{"formula": "orthorhombic niobium nickel silicide NbNiSi4", "sg": "F222, orthorhombic", "case": "at p = 8 GPa", "xc": "DFT-PBE", "unit-cell edge length a [Å]": 4.545, "length of lattice vector b [Å]": 7.914, "c-axis length [Å]": 8.829, "ρ [g/cm³]": 5.521, "average nearest-neighbor distance [Å]": 2.563, "shortest Si–neighbor distance in the first coordination shell [Å]": 2.556}
{"formula": "orthorhombic hafnium tantalum zirconium silicide HfTa2ZrSi4", "sg": "Pmm2, orthorhombic", "case": "(001) in-plane biaxial strain of +2%", "xc": "DFT (r2SCAN)", "unit-cell edge length a [Å]": 3.102, "length of lattice vector b [Å]": 8.677, "c-axis length [Å]": 5.097, "ρ [g/cm³]": 9.005, "average nearest-neighbor distance [Å]": 2.744, "shortest Si–neighbor distance in the first coordination shell [Å]": 2.700}
{"formula": "orthorhombic potassium calcium iron fluoride K2CaFeF7", "sg": "Imma, orthorhombic", "xc": "PBE+U", "unit-cell edge length a [Å]": 7.950, "length of lattice vector b [Å]": 11.21, "c-axis length [Å]": 8.301}
{"formula": "Gd2OTe2", "sg": "P21/c", "xc": "PBE+U", "unit-cell edge length a [Å]": 9.234, "length of lattice vector b [Å]": 7.563, "c-axis length [Å]": 7.616, "β (conventional cell) [°]": 101.7}